Computed values

Calculations on a sheet of Te2As2S with TM yield an electron affinity of 4.99 eV.
With DFT-r2SCAN, we obtain for the orthorhombic ordered MgS0.2Se0.8 (010) surface (space group Immm) (5.4 Å film) an electron affinity of 2.61 eV.
Calculations on the Se(Te) (q = 0) defect (site 5 of 5) in a sheet of In2Ga4Te5Se (36-atom cell) with DFT (LDA) (remark: doubtful) yield an electron affinity of 3.93 eV.
Calculations on the trigonal PbMn2Cl6 (11-20) surface (space group P-31m) (9.7 Å film) with DFT-r2SCAN yield an electron affinity of 3.69 eV.
Calculations on the rhombohedral La2CoNiO6 (11-20) surface (space group R-3) (10.9 Å film) with DFT-HSE06 yield an electron affinity of 5.42 eV.
Calculations on the tetragonal ordered Cd0.5Hg0.5Te (110) surface (space group I-42d) (13.8 Å film) with DFT-HSE06 yield an electron affinity of 4.13 eV.
With rVV10, we obtain for a sheet of monoclinic PdSnSe4 (space group C2/m) (2 layers) an electron affinity of 5.22 eV.
With SCAN, we obtain for a sheet of NaTaOCl4 an electron affinity of 4.97 eV.
With DFT-HSE06, we obtain for the monoclinic CsZnBr3 (110) surface (space group C2/m) (7.7 Å film) an electron affinity of 2.12 eV.
Calculations on the tetragonal zinc selenide (100) surface (space group P42/mnm) (10.3 Å film) with r2SCAN+D3(BJ) yield an electron affinity of 3.66 eV. As measured, ZnSe (F-43m) has an electron affinity of 3.9 eV.
With HSE06+D3, we obtain for a sheet of rhombohedral tin disulfide (space group R-3m) (2 layers) an electron affinity of 4.93 eV. Experiment gives SnS2 (P-3m1) an electron affinity of 4.16 eV (single crystal, 300 K, slight surface contamination, possible band bending, XPS and IPES).
With DFT-PBEsol, we obtain for the monoclinic Li2UTe3 (010) surface (space group C2/m) (6.4 Å film) an electron affinity of 4.09 eV.
With DFT (LDA), we obtain for a sheet of monoclinic Mo2SSe2Te (space group Cm) (1 layer) (remark: doubtful) an electron affinity of 4.02 eV.
With HSE12s, we obtain for a sheet of 16H polytype of cadmium iodide (space group P63mc) (3 layers) an electron affinity of 3.68 eV.
With DFT-r2SCAN, we obtain for the monoclinic YSbS3 (010) surface (space group P21/m) (8.1 Å film) an electron affinity of 3.91 eV.
Calculations on the tetragonal Cd4ZnSeTe4 (100) surface (space group I-4m2) (6.7 Å film) with DFT-PBEsol yield an electron affinity of 3.94 eV.
Calculations on a sheet of ScI3 (space group R-3) (3 layers) with rVV10 yield an electron affinity of 4.31 eV.
Calculations on the orthorhombic SrCaMgP2 (110) surface (space group Cmc21) (8.2 Å film) with TASK yield an electron affinity of 0.55 eV.
With DFT-PBEsol, we obtain for the monoclinic LaCu2F6 (010) surface (space group C2/m) (6.1 Å film) an electron affinity of 5.47 eV.
Calculations on the monoclinic SrCuBiS3 (010) surface (space group P21/m) (5.9 Å film) with DFT-PBEsol yield an electron affinity of 3.64 eV.
With DFT-HSE06, we obtain for the orthorhombic HgZnSeTe (110) surface (space group Pmn21) (7.7 Å film) (remark: doubtful: this k-mesh is coarse for a metal) an electron affinity of 3.95 eV.
Calculations on the tetragonal Pb4CdS3Se2 (100) surface (space group I4mm) (8.4 Å film) with DFT (LDA) yield an electron affinity of 3.81 eV.
With DFT-HSE06, we obtain for the tetragonal Cs4RuO4 (001) surface (space group I4/m) (11.8 Å film) (remark: not the ground state) an electron affinity of 0.93 eV.
Calculations on the orthorhombic CsRbAuP (010) surface (space group Ama2) (19.0 Å film) with DFT-PBEsol yield an electron affinity of 1.98 eV.
With rev-vdW-DF2, we obtain for a sheet of rhombohedral BiSbTe3 (space group R3m) (3 layers) (remark: doubtful) an electron affinity of 4.75 eV.
Calculations on the rhombohedral SnSi8C (11-20) surface (space group R3m) (3.8 Å film) with HISS yield an electron affinity of 4.34 eV.
With DFT (LDA), we obtain for a sheet of thiodithiazyl dichloride (remark: doubtful) an electron affinity of 4.76 eV.
Calculations on the tetragonal Ga2SnTe (110) surface (space group I-42d) (13.1 Å film) with DFT-r2SCAN yield an electron affinity of 4.00 eV.
With HSE12, we obtain for the (101) surface of Rb2ZrCl4Br2 (space group I4/m) (6.0 Å film) an electron affinity of 2.85 eV.
With vdW-DF3-opt2, we obtain for a (010) film of Mg2BN2Br (about 10 Å thick, with Ga for the outermost B) an electron affinity of 3.41 eV.
Calculations on a (100) film of potassium manganese fluoride (about 9 Å thick) with DFT-HSE06 (remark: not the ground state) yield an electron affinity of 1.83 eV.
Calculations on the trigonal InAl2P2Sb (11-20) surface (space group P3m1) (4.1 Å film) with r2SCAN+SOC yield an electron affinity of 3.63 eV.